DFT results

formula	space group	method	remark	longitudinal speed of sound in a polycrystal [km/s]	transverse speed of sound in a polycrystal [km/s]	elastic Debye temperature [K]	measured
AgLi2NaI4	Ama2	PBEsol	-	2.356	0.940	97.12	-
cubic perovskite CdRbCl3	-	PBEsol	-	3.900	2.019	222.3	-
SnIrHfLi	F-43m	PET-OMat-S (machine-learned potential)	-	4.449	2.450	317.2	-
LiGdMg2	I4/mmm	HSEsol	-	3.663	1.875	215.8	-
Ni4ErMg	F-43m	PET-OMat-S (machine-learned potential)	-	5.019	2.726	375.8	-
SnCo2Sc	Pm-3m	r2SCAN	doubtful	5.336	3.050	407.6	-
Gd6As2P3Te	C2/m	r2SCAN	-	4.604	2.754	309.2	-
InCoRuV	P4mm	r2SCAN	-	5.616	3.072	419.8	-
Ag2YAl	Fm-3m	PET-OMAD-S (machine-learned potential)	-	3.884	1.517	191.5	-
Al4TeSe5	C2	PBEsol	-	5.064	2.757	329.9	-
antifluorite Mg2Ge	Fm-3m	LDA	-	6.013	3.746	447.0	Debye temperature 363 K (300 K)
AuVTi2	P4/mmm	PBEsol	-	4.951	2.359	317.4	-